Simulation summary

- substitutional N at the C site near the interface between SiO2 and the polar faces of 4H-SiC, 3.9 Å into the 4H-SiC from interface 1, the Si face, (0001), of 4H-SiC against SiO2, at a site bonded to 4 Si, Fermi level at the VBM of 4H-SiC, against N2 molecules and graphite: HISS (remark: one site in one model; a charge may be bound only by the small cell; not checked against measurements) formation energy of the 0 charge state 0.88 eV
- ZrN (space group Fm-3m), substitutional Be on the Zr site, rich limits set by the pure elements or spontaneous vacancies, ignoring other compounds: RPBE on r²SCAN geometries (remark: not checked against measurements) heat of solution of bulk beryllium at the Zr-rich limit 2.29 eV, heat of solution of bulk beryllium at the N-rich limit 0.32 eV
- HfSiO4 (space group I4_1/amd), H at an interstitial site paired with substitutional La on the Hf site, charge +1, spin 1/2, about C1 symmetry, nucleus: O with 1 Si at 1.66 Å and 2 Hf at 2.19 to 2.30 Å, 2.24 Å from the atom with the most spin: HSE06 (remark: the defect's images may have set the spin's place) isotropic hyperfine interaction with the oxygen-17 nucleus -55.5 MHz, anisotropic ¹⁷O hyperfine coupling constant b (A∥ = a + 2b) -59.2 MHz, local spin population from Voronoi analysis 0.354 electrons, PAW-sphere s spin population of the atom 0.009 electrons, PAW-sphere p spin population of the atom 0.306 electrons
- Nb (space group Im-3m), free-standing 2.05 nm diameter [100] nanowire, 60 atoms per repeat: PBEsol on rescaled r²SCAN geometries (remark: this method missed its lab check on elements' work functions) work function Φ 4.06 eV
- Si–H bond breaking in the native-oxide-on-silicon model Si(OSiH3)2(SiH3)–H by the HF2⁻ anion and NH4⁺ cation in aqueous solution, 3 further explicit waters, etchant at 1 mol/L, its parts already together, associative path: ωB97M-V/SMD//B3LYP-D4 (remark: this method missed its lab check) contribution of the gas-phase electronic energy to Δ‡G at T = 25 °C 27.7 kJ mol⁻¹, solvation part of ΔG_act (continuum model, T = 25 °C) -24.2 kJ mol⁻¹, contribution of the zero-point energy change to the free energy of activation at 25 °C 1.9 kJ mol⁻¹, thermal correction to ΔH‡ at 25 °C (ZPE not included) -0.4 kJ mol⁻¹, ΔG‡ − ΔH‡ at 25 °C (entropic term, −TΔS‡) 57.1 kJ mol⁻¹
- zinc-blende GaAs (space group F-43m), H at an interstitial site paired with substitutional S on the As site, charge +1, spin 1/2, about C3v symmetry, nucleus: As with 4 Ga at 2.44 to 2.45 Å, 8.52 Å from the atom with the most spin, mean of 3 alike: DD-PBE0 on HSE06 geometries (remark: this charge is never the stable one; rough, as it's sensitive to the k-mesh) eQV_zz/h at the ⁷⁵As nucleus -5.34 MHz
- HfZrO4 (space group Pc), N on O's site next to Y on Zr's site, polar orthorhombic phase, Hf and Zr in alternate (001) planes, charge +3, spin 1/2, on the O site with 1 Hf and 2 Zr at a mean 2.11 Å, about C1 symmetry, nucleus: Zr with 7 O at 2.07 to 2.36 Å, 3.2 Å from the atom with the most spin: PBEsol on HSE06 geometries quadrupole interaction constant eQV_zz/h for zirconium-91 33.4 MHz, local spin population from Voronoi analysis 0.010 electrons
- surface reaction WOCl4(a) → WCl4(a) + O(a) on the Si termination of tetragonal WSi2(112) in the presence of 12.1 preadsorbed O atoms per nm², 1.24 nm² cell: optB88-vdW//rev-vdW-DF2 (remark: the same calculation in rev-vdW-DF2 missed its lab check on clean surfaces' barriers; the surface itself rearranges; it may split as it lands; the barrier may be far too high, as the path may not begin at the reactant's lowest pose; the layer rearranges into a higher form than its reference, and a lower one may exist; may include a further rebuilding of the surface) activation energy from the adsorbed reactant 2.28 eV